Calculations on orthorhombic Zr<sub>3</sub>CN<sub>2</sub> (Immm) with LAK yield a N(E) within ~0.4 eV of E<sub>F</sub> of 0.267 states/eV per atom.
With DFT-PBEsol, we obtain for a neutral Pt vacancy in ZrPtSi2 (Pmn21) (32-atom cell) a N(E) within ~0.4 eV of E<sub>F</sub> of 0.358 states/eV per atom.
With DFT-r2SCAN, we obtain for a Nb-for-Ta substitution in hexagonal AlTaTi<sub>2</sub>C<sub>2</sub> (P6<sub>3</sub>mc) (25% Nb) a N(E) within ~0.4 eV of E<sub>F</sub> of 0.315 states/eV per atom.
With DFT-r2SCAN, we obtain for the neutral N vacancy (site 3 of 5) in trigonal In<sub>6</sub>N<sub>5</sub>P (P3m1) (36-atom cell) a N(E) within ~0.4 eV of E<sub>F</sub> of 0.117 states/eV per atom.
Calculations on a Ge-for-Si substitution in C40 vanadium disilicide (5.56% Ge) with DFT-r2SCAN yield a N(E) within ~0.4 eV of E<sub>F</sub> of 0.439 states/eV per atom.
Calculations on a neutral native Si interstitial in orthorhombic Si<sub>3</sub>GeSn<sub>2</sub> (Imm2) (30-atom cell) with r2SCAN+rVV10 yield a N(E) within ~0.4 eV of E<sub>F</sub> of 0.140 states/eV per atom.
With DFT-PBE, we obtain for a Sb-for-Bi substitution in tetragonal BiMgLi<sub>2</sub> (P4/mmm) (1 in 8) (remark: doubtful) a N(E) within ~0.4 eV of E<sub>F</sub> of 0.257 states/eV per atom.
Calculations on Sb substituting for S (site 3 of 6) in TaWS3Se (P3m1) (5.56% Sb) with rSCAN yield a N(E) within ~0.4 eV of E<sub>F</sub> of 0.338 states/eV per atom.
With DFT (LDA), we obtain for B2 TiRu (Pm-3m) a N(E) within ~0.4 eV of E<sub>F</sub> of 0.291 states/eV per atom.
Calculations on a B-for-C substitution (site 2 of 2) in trigonal Si<sub>2</sub>CGe (P3m1) (25% B) with DFT-r2SCAN yield a N(E) within ~0.4 eV of E<sub>F</sub> of 0.144 states/eV per atom.
Calculations on Zr substituting for Hf in Hf2CN (P-3m1) (1 in 18) with DFT-PBEsol yield a N(E) within ~0.4 eV of E<sub>F</sub> of 0.297 states/eV per atom.
With DFT-PBEsol, we obtain for Bi substituting for Si in La3Si2 (P4/mbm) (1 in 12) a N(E) within ~0.4 eV of E<sub>F</sub> of 0.977 states/eV per atom.
Calculations on CuO (P42/mmc) with PBE+U yield a N(E) within ~0.4 eV of E<sub>F</sub> of 0.531 states/eV per atom.
Calculations on rock-salt scandium monosulphide with DFT-PBEsol yield a N(E) within ~0.4 eV of E<sub>F</sub> of 0.522 states/eV per atom.
Calculations on a neutral Pt-on-Sb antisite in pyrite-type PtSb2 (Pa-3) (24-atom cell) with DFT-PBE yield a N(E) within ~0.4 eV of E<sub>F</sub> of 0.260 states/eV per atom.
Calculations on a Si-for-Al substitution in tetragonal Al<sub>2</sub>CuRu (P4/mmm) (1 in 16) with DFT-r2SCAN yield a N(E) within ~0.4 eV of E<sub>F</sub> of 0.272 states/eV per atom.
Calculations on a Fe-for-Mo substitution (site 2 of 2) in trigonal MoSiC<sub>2</sub> (P3m1) (1 in 8) with DFT-PBEsol yield a N(E) within ~0.4 eV of E<sub>F</sub> of 0.395 states/eV per atom.
Calculations on a F-for-O substitution in marcasite lithium superoxide (Pnnm) (1 in 16) with DFT-PBE (remark: doubtful) yield a N(E) within ~0.4 eV of E<sub>F</sub> of 0.542 states/eV per atom.
With DFT-PBEsol, we obtain for cubic InHf<sub>3</sub>N<sub>4</sub> (Pm-3m) a N(E) within ~0.4 eV of E<sub>F</sub> of 0.288 states/eV per atom.
Calculations on a Hf-for-Nb substitution (14-fold site) in monoclinic Mo<sub>4</sub>Nb<sub>2</sub>Ti (Cm) (1 in 8) with DFT-PBE yield a N(E) within ~0.4 eV of E<sub>F</sub> of 0.844 states/eV per atom.
With AM05, we obtain for monoclinic Al<sub>2</sub>TaTi (C2/m) a N(E) within ~0.4 eV of E<sub>F</sub> of 0.626 states/eV per atom.
With PW91, we obtain for IrPtSi2 (P21/m) a N(E) within ~0.4 eV of E<sub>F</sub> of 0.162 states/eV per atom.
With WC, we obtain for FeNiAl2 (Fm-3m) a N(E) within ~0.4 eV of E<sub>F</sub> of 0.564 states/eV per atom, a spin polarization near the Fermi level of 8.85 % and a largest local magnetic moment (spin contribution) of 0.331 Bohr magnetons.
With DFT-PBEsol, we obtain for monoclinic La<sub>3</sub>Ca<sub>5</sub>Sr<sub>6</sub> (Pm) a N(E) within ~0.4 eV of E<sub>F</sub> of 1.556 states/eV per atom and a mixing energy relative to Sr<sub>3</sub>Ca<sub>4</sub> and Sr<sub>3</sub>La<sub>4</sub> in the R3m structure of 65.41 meV atom⁻¹.